atomic I adsorbed on the Al-terminated (110) surface of D0₂₃ ZrAl3, 1.47 nm² surface supercell
functional: rev-vdW-DF2
remark: the surface itself rearranges
WF at 6.1 per nm²: 4.68 eV
Bader net charge per adsorbed species (mean) at 6.1/nm²: -0.68 e
WF at 6.8 per nm²: 4.86 eV
Bader net charge per adsorbed species (mean) at 6.8/nm²: -0.65 e

Al7BN8 (Cm, monoclinic), Fe_Al defect, alloy with ordered site occupancy, 4b crystallographic site with 4 adjacent nitrogen atoms, 1.90 Å away on average
functional: DD-RSH-CAM
remark: this method missed its lab check on levels
zero-phonon line energy E_ZPL for capture of a hole by the defect with charge -1: 3.75 eV
dFC (hole capture, initial charge state -1): 0.77 eV
average phonon energy ⟨ħω⟩ for hole trapping at a defect of charge -1: 89 meV
S (Huang–Rhys, lower bound) for h⁺ capture at q = -1: 8.6
classical activation barrier to radiationless hole capture at a centre of charge -1: 2.90 eV
peak emission energy Eem for hole capture at charge -1 (if radiative): 2.99 eV

intermediate in the gas-phase ligand-exchange reaction RhCl3 + Al(N(CH3)2)3 → Rh(N(CH3)2)Cl2 + Al(N(CH3)2)2Cl, total spin 0, having both the existing and the new bonds
functional: PBE0-D3(BJ)//ωB97X-D3(BJ)
remark: not checked against measurements; a ground state's spin is unsure
relative enthalpy ΔH at 298 K (isolated reactants taken as zero): -359.0 kJ/mol

OH-terminated amorphous HfO2 (6.7 OH nm⁻²), band of the bend of OH bonded to two Hf (mixed with the symmetric Hf-O stretch of OH bonded to two Hf; the 6th highest in wavenumber of 6 such; 2 modes per cell), 1.2 nm² supercell
functional: r2SCAN+rVV10
remark: such values missed their lab check in r2SCAN+rVV10; one small patch, and a learned potential made the glass; less sure, as it couples to atoms that were held
mean harmonic wavenumber weighted by IR intensity: 465 cm^-1
harmonic vibrational frequency upon H-to-D isotopic substitution: 379 cm^-1

Cu-substituted ZnSe (F-43m, Zn-site dopant fraction 6.25%, dopant concentration 1.4×10²¹ cm⁻³), non-SOC calculation, ordered array of neutral impurities, host at its undoped r2SCAN lattice constants
functional: HSE06 on r2SCAN geometries
remark: not checked against measurements
root-mean-square matrix element for hole scattering by dopants, multiplied by the cell volume, at wavevector transfer 0.78 Å⁻¹ and 0.21 eV from the band edge: 130 eV Å³

ZrSiO4 (I4_1/amd, tetragonal), V_Si defect, spin magnetic moments of 2 and 1 μB in charge states 0 and -1, respectively
functional: r2SCAN meta-GGA
remark: the same atoms are lower as another defect; such values missed their lab check
reorganisation energy λ for q = 0, starting at the q = -1 equilibrium geometry: 1.03 eV
mean number of phonons emitted (Huang–Rhys factor) on relaxing in charge state 0 from the charge -1 geometry: 26
effective phonon energy ħΩ in charge state 0, along the 0/-1 configuration coordinate: 32 meV
reorganisation energy λ for q = -1, starting at the q = 0 equilibrium geometry: 1.37 eV
mean number of phonons emitted (Huang–Rhys factor) on relaxing in charge state -1 from the charge 0 geometry: 33
effective phonon energy ħΩ in charge state -1, along the 0/-1 configuration coordinate: 36 meV

zinc-blende GaAs (F-43m, cubic), O_As-B_Ga, charge 0, spin 1/2, about C3v symmetry, nucleus: As with 1 B at 2.06 Å and 3 Ga at 2.47 to 2.49 Å, 2.06 Å from the atom with the most spin, mean of 3 alike
functional: r2SCAN on HSE06 geometries
remark: this charge is never the stable one; the isotropic part lacks core polarization; in a test radical the isotropic part was over 25% off the all-electron value
isotropic part of the ⁷⁵As hyperfine interaction: -17.2 MHz
⁷⁵As dipolar hyperfine coupling A_dip (A∥ = A_iso + 2A_dip): 4.89 MHz

wurtzite ZnO (P6_3mc, hexagonal), Pd_Zn defect, charge -1, spin 1/2, about Cs symmetry, nucleus: Zn with 4 O at 1.97 to 1.98 Å, 5.05 Å from the atom with the most spin
functional: HSE06 hybrid DFT
remark: the isotropic part lacks core polarization
⁶⁷Zn Fermi contact parameter a: 3.03 MHz
⁶⁷Zn anisotropic hyperfine constant b (A∥ = a + 2b): 0.27 MHz

bare AlN(10-10) surface, ordered monolayer of the thiol C12H10S (R-SH → RS* + H*, R = biphenyl-4-yl, H* on a surface anion), molecular coverage 4.32 nm⁻², 2 per periodic cell
functional: BEEF-vdW on rev-vdW-DF2 geometries
remark: this kind of calculation missed its lab check; such changes were mostly too negative
coating-induced work function change Δφ from the vacuum level shift under flat-band conditions: -0.51 eV

TS for the homogeneous vapor-phase exchange of ligands that converts NbCl5 and GeH4 into NbHCl4 and GeH3Cl, on the singlet surface
functional: ωB97X-D3(BJ)
r(Ge–Cl) for the bond being formed: 2.46 Å
MBO(Ge···Cl) for the bond being formed: 0.49

added nitrogen atom in amorphous Ru72B28, mean across simulation boxes, uncorrected for zero-point motion
functional: PBEsol on rescaled r2SCAN geometries
remark: not checked against measurements; a most stable site has a host atom moved to another place, and a lower one may have been missed; a learned potential made the glass
solution energy per atom at the most stable site relative to N2 gas: 0.00 eV

non-crystalline In–Ga–Zn oxide with [In]:[Ga]:[Zn] = 2:3:1, O atom (bonded to 1 In, 1 Ga and 2 Zn at 1.91 to 2.20 Å), defect-free, melt-quenched sample 3
functional: HSE06 on r2SCAN geometries
remark: such values missed their lab check; a learned potential made the glass
¹⁷O quadrupolar coupling constant C_Q: 2.45 MHz

the reaction cyclo[C(CH2CH3)CH2CH2CH2CH2]* → cyclo[C(CH2CH3)CH2CH2CH2CH]* + H* on Al/Ru-terminated RuAl(110)
functional: harmonic transition-state theory on r2SCAN+rVV10//rev-vdW-DF2
remark: the same calculation in rev-vdW-DF2 missed its lab check on barriers; the slab's lower magnetic state isn't used
base-10 logarithm of the per-site reverse rate constant in s⁻¹ at 300 °C and unit coverages: 5.6

Ge-substituted AlSb (F-43m, Sb-site dopant fraction 6.25%, dopant concentration 1.1×10²¹ cm⁻³), ordered neutral dopants, r2SCAN+rVV10 lattice parameters of the pristine host, spin-orbit coupling neglected
functional: LAK on r2SCAN geometries
remark: not checked against measurements
Fermi energy measured down from the top of the valence band in the dopant-free host with as many holes and a uniform neutralizing background: 0.280 eV

gas-phase ligand exchange SiH(N(CH3)2)3 + Zn(C2H5)2 → SiH(CH2CH3)(N(CH3)2)2 + Zn(N(CH3)2)(C2H5)
functional: transition-state theory with Eckart tunneling on PBE0-D3(BJ)//ωB97X-D3(BJ)
remark: not checked against measurements
base-10 logarithm of the limiting high-pressure rate constant k∞ in cm³ molecule⁻¹ s⁻¹ at 100 °C: -29.6
base-10 logarithm of the limiting high-pressure rate constant k∞ in cm³ molecule⁻¹ s⁻¹ at 200 °C: -27.0
base-10 logarithm of the limiting high-pressure rate constant k∞ in cm³ molecule⁻¹ s⁻¹ at 300 °C: -25.2
base-10 logarithm of the limiting high-pressure rate constant k∞ in cm³ molecule⁻¹ s⁻¹ at 400 °C: -24.0

Nb at the coincidence interface of Mo(110) with Ti(0001), one solute atom per 1.05 nm², matched at 15:14 surface cells, rotated by 0.4°, Ti strained by 1.4% and -0.6%
functional: DFT (PBEsol)
remark: the same calculation in r2SCAN missed its lab check; an idealized interface, with no sites tried inside the Ti; the partner has distorted; may depend strongly on the coverage
Rice-Wang embrittlement energy per solute atom, signed negative for embrittlers and positive for cohesion enhancers, solute ending up on the Ti fracture surface: 2.26 eV

atomic boron incorporated interstitially just below the Al-terminated (100) facet of NiAl, energetically most favourable site 2.15–4.3 Å into the slab, at 1.5 B atoms per square nanometre
functional: rev-vdW-DF2
remark: this method missed its lab check on pure metals; the clean slab may be magnetic; run without spin, though it may be magnetic
absorption energy of B relative to BH3(g) − 3/2 H2(g) (negative = exothermic): 1.34 eV

gaseous GeHEt, name: ethylhydridogermanium
functional: binary-encounter-Bethe (BEB) theory on G0W0 levels//ωB97X-D3(BJ)
remark: not checked against measurements
Maxwellian electron-impact ionization rate coefficient at Te = 2 eV: 5.4e-16 m³/s
Maxwellian electron-impact ionization rate coefficient at Te = 3 eV: 3.5e-15 m³/s
Maxwellian electron-impact ionization rate coefficient at Te = 5 eV: 1.9e-14 m³/s
Maxwellian electron-impact ionization rate coefficient at Te = 10 eV: 8.8e-14 m³/s

SiCl4 on CoSi(100) (Co/Si termination) precovered by N,N′-diisopropylacetamidinate at 1.3 per nm², 1.56 nm² cell, iPr-amd: N,N'-diisopropylacetamidinate
functional: rev-vdW-DF2
shortest Cl–Co bond length between adsorbate and surface: 2.41 Å
maximum Cl–Si bond distance in the adsorbate: 2.07 Å

cubic Y2O3 (Ia-3, cubic), Si_Y-Hf_Y, ground-state structure at each charge state q
functional: DD-r2SCAN
remark: the supercell may bias an open shell's anisotropy; not checked against measurements
biaxial strain coefficient of the defect formation energy ((001) plane, tensile positive), lowest value over all orientations, charge state -1, Fermi energy at the valence-band edge: -67 meV/%
biaxial strain coefficient of the defect formation energy ((001) plane, tensile positive), highest value over all orientations, charge state -1, Fermi energy at the valence-band edge: 98 meV/%
lowest slope of formation energy vs. tensile strain among defect orientations, uniaxial stress along [110], charge -1, Fermi level at the valence band maximum: -46 meV/%
maximum strain derivative of the defect formation energy over orientations, uniaxial tension along [110], charge state -1, Fermi level at the VBM: 108 meV/%

a-InZnO (In:Zn = 1:5), Zn atom (bonded to 4 O; 2.68 Å from the defect) at interstitial H (charge +1; as a hydroxyl; nearest metals Zn at 2.3 Å, Zn at 2.4 Å, Zn at 2.6 Å, Zn at 2.7 Å and Zn at 2.8 Å)
functional: r2SCAN meta-GGA
remark: such values missed their lab check; a learned potential made the glass; includes a lasting rearrangement of the glass; the sign means little, as η is near 1
nuclear quadrupole coupling constant C_Q of ⁶⁷Zn: 11.4 MHz
EFG asymmetry parameter η: 0.90

amorphous Ga-Zn oxide (Ga:Zn = 1:5), Ga atom (bonded to 4 O; 3.96 Å from the defect) at interstitial H (charge -1; as a hydroxyl; nearest metals Zn at 2.5 Å, Zn at 2.5 Å, Zn at 3.3 Å, Zn at 3.4 Å and Zn at 3.6 Å)
functional: HSE06 on r2SCAN geometries
remark: such values missed their lab check; a learned potential made the glass; it may ionize in a larger cell; metals trap two of the electrons, and in HSE06 such forms are almost never as stable as charge +1
⁷¹Ga quadrupole coupling C_Q (eQV_zz/h): 13.6 MHz

amorphous In-Zn oxide (In:Zn = 1:2), Zn atom (bonded to 4 O; 3.72 Å from the defect) at interstitial H (charge -1; as H on metal; nearest metals Zn at 1.6 Å, Zn at 1.9 Å, In at 2.2 Å, Zn at 3.0 Å and In at 3.4 Å)
functional: r2SCAN meta-GGA
remark: not checked against measurements; a learned potential made the glass; usually not the lowest form at this charge; without the cell's charged background, about 0.2 eV higher per unit of positive charge; with the core hole its sign may differ
Zn 1s binding energy shift in the initial-state approximation, relative to the Zn mean in the pristine film: -0.04 eV
ΔEB(Zn 1s, initial state) with respect to the same site in the defect-free cell: 0.04 eV

Ge(SiH3)2(OH)-SiH3 + HF2⁻ + NH4⁺ reaction (aqueous, Ge-Si cleavage, SiGe cluster model), 1 M pre-complexed etchant, +3 explicit H2O, direct reaction, no adduct formed
functional: ωB97M-V/C-PCM//B3LYP-D4
remark: this method missed its lab check; ωB97M-V's barriers for Ge and SiGe are far above those from measured etch rates
Gibbs free energy of activation ΔG‡ at 25 °C for the greatest climb from the reactants or any previously reached minimum: 156.9 kJ/mol
log10 k (Eyring, per bond, k in s⁻¹, 25 °C, 1 M preassociated etchant): -14.7